Computed values

crystal  space group  system  functional  mean nearest neighbour distances (Hf–B) [Å]  mean nearest neighbour distances (Mg–B) [Å]
HfxMg1−xB2 (x = 0.75)  P6/mmm, hexagonal  configurationally random alloy  r²SCAN  2.51  2.51